DFT results

Ga1 N1, P–P defect pair (P$_\text{N}$–P$_\text{N}$), charge +1, spin 1/2, about Cs symmetry, nucleus: Ga with 3 N at 1.92 Å and 1 P at 2.29 Å, 2.29 Å from the atom with the most spin, mean of 2 alike by DD-PBE0 on HSE06 geometries (remark: this charge is never the stable one) -> ⁶⁹Ga quadrupole coupling constant 25.7 MHz, integrated spin magnetization in the atom's Voronoi volume 0.054 electrons